Calculated properties

r2SCAN+D3(BJ)-ATM+SOC run on Ca4BiTe2Br (space group I4/mmm, #139) finished: computed smallest direct gap = 1.057 eV
PBEsol+D3(BJ) run on MgIn8 (space group I4/mmm, #139) finished: formation energy = -0.02 eV/atom
DFT-HSE06 run on Nb2Mo2Se5Te3 (space group P3m1, #156) finished: density of states within about 0.4 eV of the Fermi level = 0.126 states/eV per atom, spin polarisation near the Fermi level = -41.90 %, largest spin moment on one atom = 0.627 μB
AM05 run on Ru2NiAl3 (space group P4/mmm, #123) finished: volume = 12.8 Å³/atom
DFT-r2SCAN run on Ga2AlP3 (space group I-4m2), +2% biaxial strain in the (001) plane finished: strain normal to the (001) plane = -1.824 %
DFT-HSE06 run on TiSi (titanium monosilicide) (space group P2_1/m, #11) finished: volume = 14.6 Å³/atom
rev-vdW-DF2 run on Zr2CdN (space group Cmcm) (remark: doubtful: it includes the strain energy of another functional's geometry) finished: formation energy = -1.13 eV/atom
DFT-PBEsol run on Ti3Ru4Pt (space group Pmmm, #47) finished: volume = 14.2 Å³/atom
DFT-r2SCAN run on Li2MgGeS2Se2 (space group C2, #5) finished: lowest optical phonon at the zone centre (negative if imaginary) = 87.46 cm⁻¹, mean electronic relative permittivity = 4.545, long-wavelength refractive index (mean over directions) = 2.132
DFT-PBEsol run on CaAg3Zn2 (space group Cmmm, #65) finished: volume = 18.6 Å³/atom
DFT-r2SCAN run on BaSr2CaO4 (space group Cmmm, #65) finished: static dielectric constant = 21.2
HSE06+D3(BJ) run on ZrPtS2Se2 (space group P-3m1, #164) finished: computed smallest direct gap = 1.028 eV, shear modulus (Hill average) = 34.66 GPa, Young's modulus (Hill average) = 85.02 GPa, elastic constant C11 = 162.1 GPa, elastic constant C12 = 41.52 GPa, elastic constant C13 = 21.40 GPa
MVS run on InAl5As6 (space group R3) finished: computed band gap = 2.47 eV
Stillinger-Weber (force field) run on ordered Hg0.75Zn0.25Te (space group Amm2, #38), at 4 gigapascals finished: volume = 29.8 Å³/atom
PET-OMAD-S (machine-learned potential) run on BaRh2Sn (space group R-3m, #166), -1.5% strain applied along the [0001] axis finished: lowest optical phonon at the zone centre (negative if imaginary) = 65.72 cm⁻¹
vdW-DF2 run on HfTiZn2 (space group P4/mmm) (remark: doubtful: it includes the strain energy of another functional's geometry) finished: energy of mixing from TiZn and HfZn in the P4/mmm structure = 19.05 meV/atom
DFT-HSE06 run on ordered Sc0.5In0.5N (space group R-3m, #166), at 2 gigapascals finished: computed band gap = 3.12 eV
MACE-MPA-0 (machine-learned potential) run on AgAlSiS4 (space group I-4, #82) finished: lowest optical phonon at the zone centre (negative if imaginary) = 62.26 cm⁻¹
DFT-HSE06 run on Cs2NbOF5 (space group I4mm, #107) finished: computed band gap = 6.38 eV
HISS run on Cs3Rb2AgSb2 (space group R-3m, #166) finished: computed smallest direct gap = 2.018 eV
rSCAN run on Ta7Pt (space group I4/mmm, #139), -0.5% strain applied along the [100] axis finished: computed band gap = 0.00 eV
DFT-PBEsol run on KBrF2 (space group C2/m) finished: lattice constant a = 7.408 Å, lattice constant b = 4.303 Å, lattice constant c = 6.004 Å, density = 2.801 g/cm³, mean distance to the nearest neighbour = 2.148 Å, mean distance from Br to its 2 nearest neighbours = 1.978 Å
DFT-HSE06 run on TaNbCu3Ru3 (space group P4mm, #99), constrained to the TaNbCu3Al3 lattice finished: density of states within about 0.2 eV of the Fermi level = 0.504 states/eV per atom
DFT (LDA) run on CsBaSbBr6 (space group P312) (remark: doubtful: it relaxed to a cell whose proportions differ from the given one's by over 8%) finished: bulk modulus = 13 GPa
DFT (LDA) run on Ca2ZnO3 (space group Immm, #71) finished: lowest optical phonon at the zone centre (negative if imaginary) = -149.1 cm⁻¹
DFT (LDA) run on NaCa2PO (space group P4/mmm) finished: elastic constant C33 = 162.4 GPa, elastic constant C44 = 44.08 GPa, Poisson's ratio (Hill average) = 0.194, longitudinal speed of sound in a polycrystal = 7.241 km/s, transverse speed of sound in a polycrystal = 4.464 km/s, elastic Debye temperature = 561.0 K
B3LYP run on Cs2PbCl2At2 (space group I4/mmm), +2% uniaxial strain along [110], other dimensions held finished: computed smallest direct gap = 3.453 eV
TASK run on InGaZnO4 (IGZO) (space group R3m, #160), under +4.5% shear between [0001] and [11-20] finished: computed smallest direct gap = 2.632 eV [experiment: unstrained InGaZnO4 (R-3m): band gap = 3.5 eV (single crystal)]
DFT-PBEsol run on MgSnN2 (magnesium tin nitride) (space group I-42d, #122) finished: bulk modulus = 128 GPa
DFT-PBEsol run on PbSiO4 (space group Cmmm) finished: bulk modulus = 199 GPa
r2SCAN+SOC run on LaRhAsF (space group P4/nmm) (remark: doubtful: it includes the strain energy of another functional's geometry) finished: formation energy = -2.24 eV/atom
DFT-r2SCAN run on CsK2RbAu2P2 (space group Pm), +2% biaxial strain in the (001) plane finished: lowest optical phonon at the zone centre (negative if imaginary) = 31.83 cm⁻¹